Formula & System & Theory & Remark & IR intensity per cell from the dynamic dipole normal to the surface [km/mol] \\
\hline
α-cristobalite SiO$_2$(101) surface with 4.9 single silanol groups per nm² & band of the bend of CH bonded to two C and Mg (mixed with the C-C stretch of CH bonded to two C and Mg; the 2nd highest in wavenumber of 4 such; 2 modes per cell) at the reacting site after the step O-SiMe3* + MgCp2 → O-Mg(C5H5)* + Si(C5H5)Me3 (earlier: SiMe3(NMe2) binds at O-H and loses NMe2 as HNMe2), 1.6 nm² cell & rev-vdW-DF2 & not checked against measurements; the product may have lower forms & 8.8 \\
β-Si$_3$N$_4$(0001) (NH$_2$: 6.0 nm⁻², NH: 6.0 nm⁻²) & band of the antisymmetric C-H stretch of CH3 bonded to N (the lower in wavenumber of 2 such; 2 modes per cell) at the reacting site before the step N-Hf(NH2)(NEtMe)2* + NH3 → N-Hf(NH2)2(NEtMe)* + HNEtMe (earlier: Hf(NEtMe)4 binds at N-H and loses NEtMe as HNEtMe, then NH3 replaces the grafted group's NEtMe with NH2, releasing HNEtMe), 1.5 nm² cell & PBEsol & not checked against measurements & 36 \\
Si(001)-2×1 surface without adsorbates & band of the scissor of NH2 bonded to Ge (one mode per cell) at the reacting site after the step NH3(g) → NH2* + H* (at neighbouring atoms of two dimers in one row (bare Ge and bare Ge)), 2.4 nm² cell & rev-vdW-DF2 & not checked against measurements; the product may have lower forms & 5.3 \\